DFT results

When triclinic La4InGa3O12 (#2) is calculated with DFT (LDA), the hole effective mass (harmonic mean over directions) is 2.308 mₑ.

When tetragonal GaAl4P2As3 (#119) is calculated with MACE-MPA-0 (machine-learned potential) (remark: without LO-TO splitting), the highest-frequency Γ mode without LO–TO splitting is 399 cm-1.

We ran HSE06+D3(BJ) on monoclinic TiSn3TeS7 (#6) (at the lattice parameters of ZrSn3TeS7) and found that its calculated band gap is 0.00 eV.

When Zr2Ir3CuSi4 (P-4m2) is calculated with DFT-r2SCAN, the average volume per atom is 15.5 Å³/atom.

We ran MS0 on tetragonal AuGaTe2 (#122) and found that its calculated band gap is 0.00 eV.

We ran r²SCAN+D3(BJ) on monoclinic Lu2Br5 (#11) (-3% uniaxial strain parallel to [010]) and found that its average volume per atom is 27.9 Å³/atom.

We ran DFT-HSE06 on orthorhombic Cs4TlBi3 (#25) and found that its calculated band gap is 0.00 eV.

When orthorhombic Mn5Pd (#38) is calculated with SevenNet-0 (machine-learned potential), the VRH shear modulus G is 68.70 GPa, the modulus of elasticity (Hill average) is 189.1 GPa, the Poisson's ratio (Hill) is 0.376, the speed of sound (longitudinal, polycrystalline) is 6.259 km/s, the transverse elastic wave velocity in the polycrystal is 2.788 km/s and the Debye characteristic temperature from elastic data is 409.9 K.